Computed values

rev-vdW-DF2 predicts that LaLu3Se4F4 [Imm2] (remark: doubtful: it includes the strain energy of another functional's geometry) has an energy of mixing from LuSeF and LaSeF in the Cmcm structure of 33.45 meV/atom.